crystal & symmetry & system & experiment & theory & remark & result \\
\hline
CInZr2 MAX phase & - & (0001) biaxial strain, ε = -1.5% & - & DFT (LDA) & - & density of states within about 0.2 eV of the Fermi level 0.289 states/eV per atom; energy relative to the unstrained cell 8.131 meV/atom; mean in-plane stress, positive in tension -4.873 GPa \\
AlCuNi & P3m1 & - & - & DFT (LDA) & - & density of states within about 0.2 eV of the Fermi level 0.528 states/eV per atom \\
Zr2TiN3 & P-3m1 & - & - & DFT-PBEsol & - & density of states within about 0.2 eV of the Fermi level 0.339 states/eV per atom; shear modulus (Hill average) 168.5 GPa; Young's modulus (Hill average) 419.3 GPa; elastic constant C11 481.4 GPa; elastic constant C12 144.8 GPa; elastic constant C13 188.4 GPa \\
Co3Ge2SiTi3 & P-6 & +1.2% uniaxial deformation along [1-100] & - & DFT-PBEsol & - & density of states within about 0.2 eV of the Fermi level 0.793 states/eV per atom; energy relative to the unstrained cell 1.364 meV/atom; uniaxial stress, positive in tension 2.713 GPa \\
CoFeO3 & R-3 & - & - & PBE+rVV10L & - & density of states within about 0.2 eV of the Fermi level 0.810 states/eV per atom; spin polarisation near the Fermi level 5.27 %; largest spin moment on one atom 3.279 μB \\
Zn2SSe & R-3m & - & - & RPBE & - & density of states within about 0.2 eV of the Fermi level 0.195 states/eV per atom; mean Fermi velocity 3.744 10⁵ m/s \\
CoLi2MnP2 & P-4m2 & (001) biaxial strain, ε = -1% & - & DFT-PBE & - & density of states within about 0.2 eV of the Fermi level 0.560 states/eV per atom; energy relative to the unstrained cell 1.569 meV/atom; mean in-plane stress, positive in tension -1.926 GPa \\
W7Mo & P-4m2 & -1.5% uniaxial strain along [110] & - & DFT-PBEsol & - & density of states within about 0.2 eV of the Fermi level 0.337 states/eV per atom; energy relative to the unstrained cell 3.584 meV/atom; uniaxial stress, positive in tension -4.776 GPa \\
hcp Mg & P63/mmc & - & melting point = 923 K (99.8% Mg) & DFT-PBEsol & - & density of states within about 0.2 eV of the Fermi level 0.407 states/eV per atom; mean Fermi velocity 9.608 10⁵ m/s; melting point 922.0 K \\
SeSnTe & - & two-dimensional (2D) nanosheet & - & DFT-PBE & - & density of states within about 0.2 eV of the Fermi level 0.724 states/eV per atom \\
AuCu3-type LaPb3 & - & ε_biax = +2% in the (001) plane, all other strains zero & - & DFT-PBEsol & - & density of states within about 0.2 eV of the Fermi level 0.677 states/eV per atom; energy relative to the unstrained cell 7.934 meV/atom; mean in-plane stress, positive in tension 2.161 GPa \\
O4SiW & F-43m & - & - & DFT-PBEsol & - & density of states within about 0.2 eV of the Fermi level 0.821 states/eV per atom \\
Au2CoPd3Sn2 & Pmm2 & - & - & DFT-PBEsol & not the ground state & density of states within about 0.2 eV of the Fermi level 0.689 states/eV per atom; spin polarisation near the Fermi level -37.50 %; largest spin moment on one atom 1.432 μB \\
FeNiPdPt & Pmmm & (010) biaxial strain, ε = -2.4% & - & BLYP & - & density of states within about 0.2 eV of the Fermi level 0.985 states/eV per atom; mean Fermi velocity 2.914 10⁵ m/s; spin polarisation near the Fermi level -57.36 %; largest spin moment on one atom 3.093 μB \\
ilmenite FeO3Ti & - & +2% [0001] uniaxial strain, lateral dimensions fixed & unstrained FeO3Ti (R-3): ordered moment = 4 μB (for Fe, approximate, neutron diffraction) & DFT-PBEsol & - & density of states within about 0.2 eV of the Fermi level 0.414 states/eV per atom; spin polarisation near the Fermi level -100 %; largest spin moment on one atom 3.369 μB; energy relative to the unstrained cell 3.439 meV/atom; uniaxial stress, positive in tension 5.369 GPa \\
CoCuOSe & R3m & at the lattice parameters of PdCoOSe & - & vdW-DF-C09 & - & density of states within about 0.2 eV of the Fermi level 0.322 states/eV per atom \\